Computed values

* InGaZnO$_4$ in the amorphous phase, O atom (bonded to 3 In and 1 Zn; 3.62 Å from the defect) at interstitial H (charge +1; as a hydroxyl; nearest metals Ga at 2.3 Å, In at 2.7 Å, In at 2.8 Å, Ga at 2.8 Å and In at 3.0 Å): r²SCAN (remark: such values missed their lab check; a learned potential made the glass; the sign means little, as η is near 1) quadrupole coupling C_Q of ¹⁷O -1.92 MHz, field-gradient asymmetry η 0.97
* amorphous multicomponent oxide with In, Ga and Zn cations in a mole ratio of 3:1:1, O atom (bonded to 1 In, 1 Ga and 1 Zn at 1.81 to 2.20 Å), defect-free, melt-quenched sample 2: LAK on r2SCAN geometries (remark: such values missed their lab check; a learned potential made the glass) quadrupole coupling C_Q of ¹⁷O -3.32 MHz